## reaction RhCp(CO)2* → Rh(CO)2* + (Cp)* on Rh(111) precovered with 3.8 NH per nm², slab cell with a surface area of 1.57 nm²
harmonic transition-state theory on r2SCAN+rVV10//rev-vdW-DF2 results
remark: the same calculation in rev-vdW-DF2 missed its lab check on clean surfaces' barriers; DFT didn't follow the whole path; the slab's lower magnetic state isn't used; may be too fast, as any rise to the separated fragments isn't counted
log10(kf/s⁻¹) at 200 °C: 9.2
log10(kf/s⁻¹) at 300 °C: 9.8
log10(kf/s⁻¹) at 400 °C: 10.2
log10 of the probability of reaction per impinging gas molecule at 300 °C, provided the layer does not block it: 0.0

## the reaction MoF6* + B* → MoF5* + BF* on Mo(111)
harmonic transition-state theory on RPBE//rev-vdW-DF2 results
remark: the path may rise further; only an estimate, as no saddle converged
log10 of the site-normalized forward rate constant in s⁻¹ at unit coverages, 200 °C: 4.4
log10 of the site-normalized forward rate constant in s⁻¹ at unit coverages, 300 °C: 5.5
log10 of the site-normalized forward rate constant in s⁻¹ at unit coverages, 400 °C: 6.3
common logarithm of the rate constant of the back reaction in s⁻¹ per site, at 300 °C and unit coverages: -5.1

## reaction Al(Me-amd)(CH3)2* → Al(CH3)2* + Me-amd* on Ru(10-11), Me-amd: N,N'-dimethylacetamidinate
harmonic transition-state theory on optB88-vdW//rev-vdW-DF2 results
remark: the same calculation in rev-vdW-DF2 missed its lab check on barriers
log10(kf/s⁻¹) at 200 °C: 9.0
log10(kf/s⁻¹) at 300 °C: 9.7
log10(kf/s⁻¹) at 400 °C: 10.3
common logarithm of the rate constant of the back reaction in s⁻¹ per site, at 300 °C and unit coverages: 5.7
base-10 logarithm of the reactive sticking coefficient at 300 °C: 0.0

## *SiHCl3 → *SiHCl2 + *Cl over Ir(111)
harmonic transition-state theory on rev-vdW-DF2 results
remark: this method missed its lab check on barriers; it probably has a faster way to split; the saddle is mainly another motion than the bond's breaking
log10(kf/s⁻¹) at 200 °C: 6.7
log10(kf/s⁻¹) at 300 °C: 7.6
log10(kf/s⁻¹) at 400 °C: 8.2
common logarithm of the rate constant of the back reaction in s⁻¹ per site, at 300 °C and unit coverages: -3.8
base-10 logarithm of the reactive sticking coefficient at 300 °C: -4.6

## the reaction Ru(cyclo[CCHCHCHCHCH])(chd)* → Ru(chd)* + cyclo[CCHCHCHCHCH]* on Ru/Si-terminated CsCl-type RuSi(110), chd: 1,3-cyclohexadiene
harmonic transition-state theory on optB88-vdW//rev-vdW-DF2 results
remark: the same calculation in rev-vdW-DF2 missed its lab check on barriers
log10(kf/s⁻¹) at 200 °C: 5.1
log10(kf/s⁻¹) at 300 °C: 6.5
log10(kf/s⁻¹) at 400 °C: 7.5
common logarithm of the rate constant of the back reaction in s⁻¹ per site, at 300 °C and unit coverages: 7.6

## dissociation of adsorbed SiHCl into adsorbed SiCl and H on the Co/Si-terminated CoSi(100) surface
harmonic transition-state theory on r2SCAN+rVV10//rev-vdW-DF2 results
remark: the same calculation in rev-vdW-DF2 missed its lab check on barriers; the slab's lower magnetic state isn't used
log10(kf/s⁻¹) at 200 °C: 11.2
log10(kf/s⁻¹) at 300 °C: 11.6
log10(kf/s⁻¹) at 400 °C: 11.9
common logarithm of the rate constant of the back reaction in s⁻¹ per site, at 300 °C and unit coverages: 12.7

## dissociation of adsorbed CHC into adsorbed C2 and H on the Co/Si-terminated CoSi2(110) surface
harmonic transition-state theory on RPBE//rev-vdW-DF2 results
log10(kf/s⁻¹) at 200 °C: 0.7
log10(kf/s⁻¹) at 300 °C: 2.9
log10(kf/s⁻¹) at 400 °C: 4.5
common logarithm of the rate constant of the back reaction in s⁻¹ per site, at 300 °C and unit coverages: 6.4

## reaction SiF3(a) → SiF2(a) + F(a) on IrSi(011), Si termination, b < a < c axis convention
harmonic transition-state theory on optB88-vdW//rev-vdW-DF2 results
remark: the same calculation in rev-vdW-DF2 missed its lab check on barriers
log10(kf/s⁻¹) at 200 °C: 9.6
log10(kf/s⁻¹) at 300 °C: 10.0
log10(kf/s⁻¹) at 400 °C: 10.4
common logarithm of the rate constant of the back reaction in s⁻¹ per site, at 300 °C and unit coverages: 6.7